We ran r2SCAN meta-GGA on the (11-20) rhombohedral Y2SnC surface (space group R-3m, #166) (5.4 Å film) and found that its work function is 2.7 eV. We ran HSE06 hybrid DFT on the point defect Ag_{Na} in tetragonal RbNaS (space group P4/nmm, #129) (1 in 8) (remark: doubtful: it includes the strain energy of another functional's geometry) and found that its substitution energy is 1.4 eV.